DFT results

With r2SCAN+SOC, we obtain for ScCr2Si2 (space group I4/mmm) (remark: not the ground state; doubtful) a net magnetization of 0.29 μ_B/atom.
With LDA, we obtain for rhombohedral Mg₇CuO₈ (space group R3̄m, #166) a net magnetization of 0.06 μ_B/atom.
Calculations on trigonal NaAgBaCrV₂O₈ (space group P3m1, #156) with rMS-RPBEl yield a net magnetization of 0.29 μ_B/atom.
Calculations on orthorhombic CoPt₃Ni₃ (space group Imm2, #44) with HSE yield a net magnetization of 0.85 μ_B/atom.
Calculations on Cu2CoSnSe4 (space group I-42m) with vdW-DF-cx yield a net magnetization of 0.34 μ_B/atom.
With SCAN+rVV10, we obtain for corundum-type V₂O₃ (space group R3̄c, #167) a net magnetization of 0.80 μ_B/atom.
Calculations on tetragonal RuCo₈ (space group I4/mmm, #139) with LDA yield a net magnetization of 1.19 μ_B/atom.
Calculations on Pt4NiCu5 (space group P4/mmm) (on the lattice of Pt4AuCu5) with r²SCAN yield a net magnetization of 0.08 μ_B/atom.
With rev-vdW-DF2, we obtain for trigonal VSe₂ (space group P3̄m1, #164) (AFM, alternating (101̄0) planes) (remark: doubtful) a net magnetization of 0.00 μ_B/atom.
Calculations on Ni9AuSn2 (space group P4/mmm) with PBEsol+SOC yield a net magnetization of 0.14 μ_B/atom.
Calculations on tetragonal RuFe₂ZnC (space group P4/mmm, #123) (uniaxial [001] strain of +2.4%) with WC yield a net magnetization of 0.78 μ_B/atom.
With AM05, we obtain for cubic MnRh₂Ga (space group Fm3̄m, #225) a net magnetization of 1.03 μ_B/atom.
Calculations on tetragonal Ba₂CoPtN (space group P4/mmm, #123) (using the Ca₂CoPtN cell parameters) with revTPSS (remark: doubtful) yield a net magnetization of 0.00 μ_B/atom.
Calculations on ScMn2Ga5 (space group I4/mmm) (spins alternating (101) planes) with r²SCAN yield a net magnetization of 0.00 μ_B/atom.
Calculations on cubic Ru₃Ge (space group Pm3̄m, #221) with HSE yield a net magnetization of 1.01 μ_B/atom.
With WC, we obtain for cubic MnTaMoIr (space group F4̄3m, #216) a net magnetization of 0.74 μ_B/atom.
With GGA-PBEsol, we obtain for trigonal PbMnWO₆ (space group P312, #149) (parallel spin configuration) a net magnetization of 0.33 μ_B/atom.
Calculations on BiTl2FeO6 (space group P1) (spins 120° spiral) with r²SCAN yield a net magnetization of 0.00 μ_B/atom.
With GGA-PBEsol, we obtain for orthorhombic CeNiAl₂ (space group Cmcm, #63) a net magnetization of 0.12 μ_B/atom.
With vdW-DF-C09, we obtain for Mn2O3 (space group R-3) a net magnetization of 0.00 μ_B/atom.
Calculations on monoclinic RhCoRu₂Ni₂ (space group Cm, #8) (at 8 GPa) with LDA yield a net magnetization of 0.22 μ_B/atom.
Calculations on Sr2CoBiO6 (space group I4/m) with r2SCAN-L yield a net magnetization of 0.00 μ_B/atom.
Calculations on tetragonal ScMn₂Ga₄ (space group I4/mmm, #139) with HSE yield a net magnetization of 1.02 μ_B/atom.
With GGA-PBEsol, we obtain for monoclinic RbCrSe₂ (space group C2/c, #15) a net magnetization of 0.00 μ_B/atom.